With vdW-DF-cx, we obtain for Al5PAs4 in R3m (+0.5% biaxial strain in the (0001) plane) a volume of 23.1 A^3/atom.

With MACE-MPA-0 (machine-learned potential), we obtain for Cu5Pt in P4/mmm (remark: doubtful: it relaxed to a cell whose proportions differ from the given one's by over 8%) a volume of 12.7 A^3/atom.

With PBEsol+D3(BJ), we obtain for NaBi2 in Fd-3m a volume of 31.7 A^3/atom.

Calculations on Si5C in I-4m2 (+2% uniaxial strain along [001]) with Tersoff (force field) (remark: doubtful: it relaxed to a cell whose proportions differ from the given one's by over 8%) yield a volume of 16.2 A^3/atom.